Crystal; Space group; System; Functional; Remark; Result
CdTe; -; Ga replacing Cd next to a H interstitial defect (Ga(Cd)–H(i)); DFT-HSE06; -; "binding energy (positive if they attract) (Fermi level at the valence band's top) -0.33 eV; binding energy (positive if they attract) (Fermi level at mid-gap) -0.05 eV; binding energy (positive if they attract) (Fermi level at the conduction band's bottom) 1.12 eV; binding energy (positive if they attract) (between neutral defects) 1.46 eV"
monoclinic HfO2; P21/c; C on O's site next to Sr on Hf's site; PBE0; "C_O–Sr_Hf(+4) may not be converged; the host may rearrange around C_O(+6); C_O(+6) may not be converged"; binding energy (positive if they attract) (C_O(+6) + Sr_Hf(-2) → C_O–Sr_Hf(+4)) 3.39 eV
AlN; -; Ga replacing Al next to an Al vacancy defect (Ga(Al)–v(Al)); DFT-r2SCAN; "Ga_Al–v_Al can rearrange into a lower defect; v_Al can rearrange into a lower defect"; "binding energy (positive if they attract) (Ga_Al(0) + v_Al(+1) → Ga_Al–v_Al(+1)) 0.02 eV; binding energy (positive if they attract) (Ga_Al(0) + v_Al(0) → Ga_Al–v_Al(0)) 0.01 eV; binding energy (positive if they attract) (Ga_Al(0) + v_Al(-1) → Ga_Al–v_Al(-1)) 0.00 eV; binding energy (positive if they attract) (Ga_Al(0) + v_Al(-2) → Ga_Al–v_Al(-2)) 0.01 eV; binding energy (positive if they attract) (Ga_Al(0) + v_Al(-3) → Ga_Al–v_Al(-3)) -0.01 eV"
beta-Ga2O3; -; native O interstitial next to a native O interstitial (O(i)–O(i)); DFT-r2SCAN; O_i–O_i(-4) may not be converged; binding energy (positive if they attract) (O_i(-2) + O_i(-2) → O_i–O_i(-4)) -0.07 eV
beta-Si3N4; P63/m; C on N's site next to interstitial O; DFT-HSE06; the host may rearrange around O_i(-2); binding energy (positive if they attract) (Fermi level at mid-gap) 1.71 eV
zircon (ZrSiO4); -; F replacing O next to Y replacing Zr (F(O)–Y(Zr)); DFT-HSE06; -; "binding energy (positive if they attract) (F_O(+1) + Y_Zr(0) → F_O–Y_Zr(+1)) 0.30 eV; binding energy (positive if they attract) (F_O(+1) + Y_Zr(-1) → F_O–Y_Zr(0)) 0.56 eV"
tetragonal HfSiO4; I4_1/amd; Ti replacing Hf next to a Hf vacancy defect (Ti(Hf)–v(Hf)); PBE0; -; "binding energy (positive if they attract) (Ti_Hf(0) + v_Hf(0) → Ti_Hf–v_Hf(0)) 0.69 eV; binding energy (positive if they attract) (Ti_Hf(0) + v_Hf(-2) → Ti_Hf–v_Hf(-2)) 0.62 eV"
hexagonal GeO2; -; F replacing O next to an O vacancy defect (F(O)–v(O)); DFT-HSE06; -; "binding energy (positive if they attract) (F_O(+1) + v_O(0) → F_O–v_O(+1)) 0.36 eV; binding energy (positive if they attract) (F_O(-1) + v_O(0) → F_O–v_O(-1)) 0.59 eV"
2H-WS2; P63/mmc; vacancy of S next to a vacancy of S; DFT-HSE06; -; "binding energy (positive if they attract) (Fermi level at the valence band's top) 0.19 eV; binding energy (positive if they attract) (Fermi level at mid-gap) 0.19 eV; binding energy (positive if they attract) (between neutral defects) 0.19 eV"
monoclinic ZrO2; P2_1/c; Sc replacing Zr next to an O vacancy defect (Sc(Zr)–v(O)); PBE0; -; "binding energy (positive if they attract) (Sc_Zr(0) + v_O(+2) → Sc_Zr–v_O(+2)) 0.54 eV; binding energy (positive if they attract) (Sc_Zr(-1) + v_O(+2) → Sc_Zr–v_O(+1)) 0.79 eV; binding energy (positive if they attract) (Sc_Zr(-1) + v_O(+1) → Sc_Zr–v_O(0)) 0.44 eV; binding energy (positive if they attract) (Sc_Zr(-1) + v_O(0) → Sc_Zr–v_O(-1)) 0.00 eV"
AlAs; -; Be replacing Al next to Si replacing Al (Be(Al)–Si(Al)); DFT-HSE06; -; "binding energy (positive if they attract) (Fermi level at the valence band's top) 0.36 eV; binding energy (positive if they attract) (Fermi level at mid-gap) 0.36 eV; binding energy (positive if they attract) (Fermi level at the conduction band's bottom) 0.36 eV; binding energy (positive if they attract) (between neutral defects) 2.46 eV"
2H-MoS2; -; N replacing S next to Se replacing S (N(S)–Se(S)); DFT-r2SCAN; N_S–Se_S(-1) has its parts in two layers; binding energy (positive if they attract) (N_S(-1) + Se_S(0) → N_S–Se_S(-1)) 0.03 eV
α-quartz SiO2; P3_221; S replacing O next to a Cu interstitial defect (S(O)–Cu(i)); DFT-r2SCAN; "the host may rearrange around S_O–Cu_i(-1); the host may rearrange around Cu_i(-1)"; binding energy (positive if they attract) (S_O(0) + Cu_i(-1) → S_O–Cu_i(-1)) 0.69 eV
fluorite CaF2; -; La replacing Ca next to Na replacing Ca (La(Ca)–Na(Ca)); DFT-r2SCAN; -; "binding energy (positive if they attract) (La_Ca(+1) + Na_Ca(0) → La_Ca–Na_Ca(+1)) 0.16 eV; binding energy (positive if they attract) (La_Ca(+1) + Na_Ca(-1) → La_Ca–Na_Ca(0)) 0.60 eV; binding energy (positive if they attract) (La_Ca(0) + Na_Ca(-1) → La_Ca–Na_Ca(-1)) 0.11 eV"
GaAs; -; Si replacing As next to Te replacing As (Si(As)–Te(As)); DFT-r2SCAN; -; binding energy (positive if they attract) (Si_As(-1) + Te_As(+1) → Si_As–Te_As(0)) 0.29 eV
ZnTe; F-43m; Al on Zn's site next to Cl on Te's site; DFT-HSE06; Al_Zn–Cl_Te can rearrange into a lower defect; binding energy (positive if they attract) (Al_Zn(+1) + Cl_Te(+1) → Al_Zn–Cl_Te(+2)) -0.23 eV
sapphire (Al2O3); -; La replacing Al next to a Cu interstitial defect (La(Al)–Cu(i)); DFT-HSE06; La_Al–Cu_i(+2) is lower with its parts further apart; binding energy (positive if they attract) (La_Al(0) + Cu_i(+2) → La_Al–Cu_i(+2)) 0.24 eV
MgO; -; B replacing Mg next to Na replacing Mg (B(Mg)–Na(Mg)); PBE0; -; "binding energy (positive if they attract) (B_Mg(+1) + Na_Mg(0) → B_Mg–Na_Mg(+1)) 0.88 eV; binding energy (positive if they attract) (B_Mg(+1) + Na_Mg(-1) → B_Mg–Na_Mg(0)) 0.83 eV; binding energy (positive if they attract) (B_Mg(0) + Na_Mg(-1) → B_Mg–Na_Mg(-1)) 0.17 eV; binding energy (positive if they attract) (B_Mg(-1) + Na_Mg(-1) → B_Mg–Na_Mg(-2)) -0.03 eV"
4H-SiC; P6_3mc; Cl replacing C next to vanadium replacing Si; DFT-HSE06; -; "binding energy (positive if they attract) (Fermi level at the valence band's top) 0.04 eV; binding energy (positive if they attract) (Fermi level at mid-gap) 2.06 eV; binding energy (positive if they attract) (Fermi level at the conduction band's bottom) 0.95 eV; binding energy (positive if they attract) (between neutral defects) 2.13 eV"
monoclinic ZrHfO4; Pc; Ga replacing Hf next to Si replacing Hf (Ga(Hf)–Si(Hf)), ordered alloy structure; DFT-r2SCAN; -; "binding energy (positive if they attract) (Ga_Hf(-1) + Si_Hf(+1) → Ga_Hf–Si_Hf(0)) 0.70 eV; binding energy (positive if they attract) (Ga_Hf(-1) + Si_Hf(0) → Ga_Hf–Si_Hf(-1)) 0.56 eV"
Si; -; In on a lattice site next to a F interstitial defect (In(Si)–F(i)); DFT-r2SCAN; -; binding energy (positive if they attract) (In_Si(-1) + F_i(+1) → In_Si–F_i(0)) 0.83 eV
GaN; -; Fe replacing Ga next to S replacing N (Fe(Ga)–S(N)); DFT-HSE06; -; "binding energy (positive if they attract) (Fe_Ga(0) + S_N(+1) → Fe_Ga–S_N(+1)) 0.10 eV; binding energy (positive if they attract) (Fe_Ga(-1) + S_N(+1) → Fe_Ga–S_N(0)) 0.97 eV"
cubic BAs; F-43m; As vacancy defect next to a B vacancy defect (v(As)–v(B)); DFT-HSE06; "v_As–v_B can rearrange into a lower defect; v_As(+1) can rearrange into a lower defect"; "binding energy (positive if they attract) (v_As(+1) + v_B(0) → v_As–v_B(+1)) 1.88 eV; binding energy (positive if they attract) (v_As(+1) + v_B(-1) → v_As–v_B(0)) 2.48 eV"
monoclinic ZnGaInO4; P2/m; F replacing O next to W replacing In (F(O)–W(In)), ordered alloy structure; DFT-HSE06; -; "binding energy (positive if they attract) (Fermi level at the conduction band's bottom) -0.37 eV; binding energy (positive if they attract) (between neutral defects) -0.37 eV"